Q: What does Eliashberg theory (on r2SCAN's linear response, with PBEsol's spin-orbit correction) give for D023 HfAl3 (I4/mmm)?
A: The Sommerfeld coefficient γ (r2SCAN, SOC-corrected where applicable) is 3.01 mJ/(mol K²), the r2SCAN superconducting critical temperature from the anisotropic Eliashberg equations with any spin–orbit coupling (SOC) correction applied is 0.0 K, the r2SCAN electron-phonon coupling constant λ including any spin-orbit correction is 0.23, the r2SCAN superconducting transition temperature from isotropic Eliashberg theory including any spin-orbit correction is 0.0 K, the λ⟨ω²⟩ is 176 meV² and the Allen-Dynes logarithmic average frequency ω_ln (r2SCAN, any SOC correction included) is 23.0 meV.

Q: What does r2SCAN, from the optical spectrum give for Zr6MnTe2 (P-62m) (wavelength: 633, thickness: 10)?
A: The free-carrier plasma frequency ω_p is 2.49 eV.

Task: estimate the r2SCAN result for Y4AsTe3 (Cmmm).
Answer: cell volume per atom 28.3 Å³/atom

Task: estimate the r2SCAN result for ScIrSi (scandium iridium silicide) (Pnma).
Answer: magnetization M 0.00 μB per atom

Q: What does r2SCAN give for BeGa2O4 (beryllium gallium oxide) (R-3)?
A: The modulus of rigidity (G) is 58 GPa and the Young modulus is 155 GPa.

Q: What does HSE06 with independent particles, at long wavelengths give for ZrSiO4 (I41/amd)?
A: The zero-frequency IPA birefringence from the HSE06 band structure is 0.059 and the long-wavelength refractive index (HSE06-IPA) is 1.86.
Experimentally, it has a size of the birefringence of 0.059 (zircon, high-type zircon) and a refractive index of 2 (zircon, rounded to one decimal, opacifier crystals in glaze).

Task: estimate the r2SCAN, without spin-orbit coupling, over all directions result for Mg2GeSiN4 (Pmn2_1).
Answer: m_e* 0.31 m0

Task: estimate the r2SCAN result for Cu3AlSe4 (copper aluminum selenide) (I-42m) (remark: without scattering by electrons; metallic, and in good metals electrons carry most of the heat; the lattice part leaves out scattering by electrons, so may be too high).
Answer: phononic thermal conductivity κ_ph parallel to the crystallographic a axis at 300 K from the BTE at the r2SCAN level 10.66 W/m-K, κ_lat,b (300 K, BTE, r2SCAN) 10.66 W/m-K, κ_L along c at 300 K (r2SCAN-BTE) 10.79 W/m-K, κ_L (avg., isotopically pure, 300 K, r2SCAN-BTE) 10.91 W/m-K and max. principal κ_L (300 K, BTE, r2SCAN) 10.79 W/m-K

Task: estimate the Eliashberg theory (on r2SCAN's linear response, with PBEsol's spin-orbit correction) result for YPt7Sb2 (I4/mmm).
Answer: Sommerfeld coefficient γ (r2SCAN, SOC-corrected where applicable) 7.96 mJ/(mol K²), r2SCAN superconducting critical temperature from the anisotropic Eliashberg equations with any spin–orbit coupling (SOC) correction applied 0.0 K, r2SCAN electron-phonon coupling constant λ including any spin-orbit correction 0.20, r2SCAN superconducting transition temperature from isotropic Eliashberg theory including any spin-orbit correction 0.0 K, λ⟨ω²⟩ 33.8 meV² and Allen-Dynes logarithmic average frequency ω_ln (r2SCAN, any SOC correction included) 10.3 meV

Q: What does r2SCAN+rVV10 give for Ge4SeS3 (001) (P-1)?
A: The E_vac − E_VBM is 5.06 eV.

Task: estimate the r2SCANh result for Zn4O(AsO4)2 (P21/c).
Answer: formation energy -1.57 eV per atom

Task: estimate the revTPSS result for the Ba-Ag-Al compound BaAg3Al5 (Cmcm).
Answer: cell volume per atom 20.6 Å³/atom

Q: What does r2SCAN give for Y5BS4 (I4/m)?
A: The formation energy is -1.98 eV per atom.

Task: estimate the r2SCAN result for Pd2Te (palladium telluride) (Cmc2_1).
Answer: cell volume per atom 18.6 Å³/atom

Q: What does r2SCAN give for the (100) surface plane of AgCdInS3 (silver cadmium indium sulfide) (Cm) (remark: may be polar)?
A: The specific surface energy is 0.53 J m⁻².

Q: What does HSE06 give for Ag2HgGeTe2Se2 (C2)?
A: The computed energy gap is 0.58 eV.

Task: estimate the r2SCAN result for Sc2WC2 (C2/c).
Answer: cell volume per atom 14.0 Å³/atom

Q: What does r2SCAN give for TbNi2Si2 (terbium nickel silicide) (I4/mmm) (remark: 4f moments left out)?
A: The magnetization M is 0.00 μB per atom.

Q: What does isotropic Eliashberg theory in r2SCAN give for Ti3GaC4 (titanium gallium carbide) (Pm-3m)?
A: The r2SCAN superconducting transition temperature from isotropic Eliashberg theory including any spin-orbit correction is 0.7 K.

Q: What does Meep, on r2SCAN+rVV10 with the gap of HSE06 give for BaMg5Bi4 (P-3m1)?
A: The contrast for dense lines and spaces on the mask is 92.7 % and the mask-induced best-focus difference between two pitches is 16.4 nm.

Task: estimate the DD-r2SCANH with spin-orbit coupling result for stannite ZnCu2SiTe4 (I-42m).
Answer: computed energy gap 0.78 eV
In the lab, it shows a band gap of 1.47 eV (stannite, 300 K, direct).

Task: estimate the r2SCANh result for MgTiN2 (magnesium titanium nitride) (R-3m).
Answer: magnetization M 0.00 μB per atom

Q: What does LDA give for Ta4N5 (tantalum nitride) (I4/m)?
A: The modulus of rigidity (G) is 194 GPa and the Young modulus is 487 GPa.

Task: estimate the HSE06 result for K2NaInAs2 (potassium sodium indium arsenide) (Ibam).
Answer: magnetization M 0.00 μB per atom